- AgH4BO4 (C2): r2SCAN+rVV10 volume 8.0 Å³/atom